DFT results

Pr$_3$NS$_3$ (space group Pnma, no. 62); r2SCAN; elastic constant (C44): 41.5 GPa; elastic constant (C55): 32.5 GPa; elastic constant (C66): 27.2 GPa
Ti$_{19}$O$_{30}$ (space group P1, no. 1); r2SCAN+U; elastic constant (C45): 1.8 GPa; elastic constant (C46): 6.4 GPa; elastic constant (C56): -5.2 GPa